{"formula": "GaAl2P3", "sg": "P3m1, #156", "xc": "AM05", "remark": "doubtful: it includes the strain energy of another functional's geometry", "enthalpy of formation [eV per atom]": -0.49}
{"formula": "SnSiO4", "sg": "P21", "xc": "DFT (PBE)", "enthalpy of formation [eV per atom]": -2.05}
{"formula": "HfZrSn2S8", "sg": "Pm", "xc": "r²SCAN+D3(BJ)", "enthalpy of formation [eV per atom]": -1.22}
{"formula": "Ti3IrSi4", "sg": "Pm, #6", "xc": "DFT (LDA)", "enthalpy of formation [eV per atom]": -0.71}
{"formula": "ordered CdS0.5Se0.5", "sg": "Pmc2_1, #26", "xc": "PET-OMat-S (machine-learned potential)", "enthalpy of formation [eV per atom]": -0.63}
{"formula": "Ga3P2Sb", "sg": "P3m1", "xc": "rSCAN", "remark": "doubtful: it includes the strain energy of another functional's geometry", "enthalpy of formation [eV per atom]": -0.34}
{"formula": "Co3Cu", "sg": "Pm-3m, #221", "xc": "DFT (PBE)", "enthalpy of formation [eV per atom]": 0.12}
{"formula": "Ta4Nb2N3", "sg": "C2/m", "xc": "DFT (PBEsol)", "remark": "doubtful: it includes the strain energy of another functional's geometry", "enthalpy of formation [eV per atom]": -1.06}
{"formula": "ordered Al0.5Ga0.5Sb", "sg": "C222, #21", "xc": "DFT (PBE)", "enthalpy of formation [eV per atom]": 0.06}
{"formula": "Al2PbGeI2", "sg": "P3m1, #156", "case": "two-dimensional structure, 1L", "xc": "PBE+D3", "enthalpy of formation [eV per atom]": -0.20}
{"formula": "GeSb2Se2Te2", "sg": "R3m, #160", "xc": "LAK", "remark": "doubtful: it includes the strain energy of another functional's geometry", "enthalpy of formation [eV per atom]": -0.02}
{"formula": "ICl3F12", "sg": "Cm, #8", "xc": "rev-vdW-DF2", "enthalpy of formation [eV per atom]": -0.92}
{"formula": "TiNbSi4", "sg": "F222, #22", "xc": "DFT (PBE)", "remark": "doubtful: it includes the strain energy of another functional's geometry", "enthalpy of formation [eV per atom]": -0.55}
{"formula": "AlB4N5", "sg": "R3m, #160", "xc": "TPSS", "remark": "doubtful: it includes the strain energy of another functional's geometry", "enthalpy of formation [eV per atom]": -1.01}
{"formula": "Hf4CN3", "sg": "I4/mmm, #139", "xc": "DFT (PBEsol)", "enthalpy of formation [eV per atom]": -1.79}
{"formula": "In2AlSb3", "sg": "I-4m2", "xc": "DFT (PBE)", "enthalpy of formation [eV per atom]": -0.13}
{"formula": "Ta3WMo2", "sg": "Amm2, #38", "xc": "DFT (r2SCAN)", "enthalpy of formation [eV per atom]": -0.09}
{"formula": "Ti2Sn3S10", "sg": "C2/m", "xc": "PBE+D3(BJ)", "enthalpy of formation [eV per atom]": -0.87}
{"formula": "ordered Sn0.2Si0.8", "sg": "C2, #5", "xc": "PET-OMAD-S (machine-learned potential)", "enthalpy of formation [eV per atom]": 0.07}
{"formula": "Ag4AlGa3O4Se4", "sg": "R3m", "xc": "SevenNet-0 (machine-learned potential)", "remark": "doubtful: it includes the strain energy of another functional's geometry", "enthalpy of formation [eV per atom]": -0.65}
{"formula": "WTiSe4", "sg": "Pmma, #51", "xc": "PBE+D3(BJ)", "enthalpy of formation [eV per atom]": -0.72}
{"formula": "YAuGe", "sg": "P6_3mc, #186", "xc": "PET-OMAD-S (machine-learned potential)", "enthalpy of formation [eV per atom]": -0.91}
{"formula": "barium tellurite", "sg": "P2_1/m, #11", "xc": "SevenNet-0+D3(BJ) (machine-learned potential)", "enthalpy of formation [eV per atom]": -2.06}
{"formula": "monoclinic cesium dihydrogen phosphate", "sg": "P2_1/m, #11", "xc": "r²SCAN+D4", "enthalpy of formation [eV per atom]": -1.98, "lab value": "formation enthalpy = -374 kcal/mol (298 K)"}
{"formula": "K2CdZnBi2", "sg": "P-6m2", "xc": "DFT (PBEsol)", "enthalpy of formation [eV per atom]": -0.25}
{"formula": "HT-clinoenstatite magnesium metasilicate", "xc": "DFT (PBE)", "enthalpy of formation [eV per atom]": -2.83, "lab value": "MgSiO3 (enstatite, Pbca): formation enthalpy = -1548.9 kJ/mol, or -3.2107 eV/atom (298 K)"}
{"formula": "Hf2Ta2NbC5", "sg": "R-3m, #166", "xc": "DFT (PBEsol)", "enthalpy of formation [eV per atom]": -0.83}
{"formula": "NbW3S3Se5", "sg": "Pm", "xc": "DFT (LDA)", "enthalpy of formation [eV per atom]": -0.81}
{"formula": "SnZnSe2", "sg": "R3m, #160", "case": "two-dimensional structure, 1L", "xc": "PBE+D3(BJ)", "enthalpy of formation [eV per atom]": -0.32}
{"formula": "Al2Cu", "sg": "Immm, #71", "xc": "MACE-MPA-0 (machine-learned potential)", "enthalpy of formation [eV per atom]": -0.06, "lab value": "Al2Cu (θ, I4/mcm): formation enthalpy = -0.139 eV/atom"}
{"formula": "Zn2SnGeO6", "sg": "R3, #146", "xc": "DFT (PBE)", "remark": "doubtful: it includes the strain energy of another functional's geometry", "enthalpy of formation [eV per atom]": -1.48}
{"formula": "K3TaNb2O9", "sg": "Amm2, #38", "xc": "revTPSS", "remark": "doubtful: it includes the strain energy of another functional's geometry", "enthalpy of formation [eV per atom]": -2.46}